Simulation summary

Calculations on TiNbAl2 (P4/mmm) with LDA yield a density of electronic states g(E) within roughly 0.2 eV on either side of the Fermi level of 0.639 states/eV per atom and a mean Fermi velocity ⟨vF⟩ of 4.359 10⁵ m/s.
With HSEsol, we obtain for Pt5ZnSe (P4/mmm) a density of electronic states g(E) within roughly 0.2 eV on either side of the Fermi level of 0.136 states/eV per atom.
Calculations on Ti2ZnSn (P4/mmm) with LDA yield a density of electronic states g(E) within roughly 0.2 eV on either side of the Fermi level of 0.953 states/eV per atom and a mean Fermi velocity ⟨vF⟩ of 2.711 10⁵ m/s.
With revTPSS, we obtain for TaNi3Al2 (P4/mmm) (lattice fixed to that of TaIr3Al2) a density of electronic states g(E) within roughly 0.2 eV on either side of the Fermi level of 0.824 states/eV per atom.
With HSE06, we obtain for TiAlCu2 (P4/nmm) (lattice fixed to that of TiNiCu2) a density of electronic states g(E) within roughly 0.2 eV on either side of the Fermi level of 0.348 states/eV per atom.
With LDA, we obtain for Ni2CuSn (I4/mmm) a density of electronic states g(E) within roughly 0.2 eV on either side of the Fermi level of 0.544 states/eV per atom and a mean Fermi velocity ⟨vF⟩ of 5.268 10⁵ m/s.
With r²SCAN, we obtain for AlSbAs2 (Cm) a density of electronic states g(E) within roughly 0.2 eV on either side of the Fermi level of 0.194 states/eV per atom.
With WC, we obtain for Cd3N (P-6m2) a density of electronic states g(E) within roughly 0.2 eV on either side of the Fermi level of 0.534 states/eV per atom and a mean Fermi velocity ⟨vF⟩ of 4.729 10⁵ m/s.
Calculations on Hf2ZrGa3 (Cmmm) ((001)-plane biaxial strain: +0.75%) with HSE06 yield a density of electronic states g(E) within roughly 0.2 eV on either side of the Fermi level of 0.520 states/eV per atom, a ΔE vs. the undeformed cell of 1.475 meV atom⁻¹ and an average of the two in-plane principal stresses (tension taken as positive) of 1.474 GPa.
With SCAN, we obtain for LaYGaGe (Amm2) a density of electronic states g(E) within roughly 0.2 eV on either side of the Fermi level of 0.742 states/eV per atom and a mean Fermi velocity ⟨vF⟩ of 2.909 10⁵ m/s.
Calculations on SrMgPt2Al (I-4m2) with HSE06 yield a density of electronic states g(E) within roughly 0.2 eV on either side of the Fermi level of 0.342 states/eV per atom.
With HSE06, we obtain for Sr2IrCuN2 (Pmmm) (lattice fixed to that of Ca2IrCuN2) a density of electronic states g(E) within roughly 0.2 eV on either side of the Fermi level of 0.111 states/eV per atom.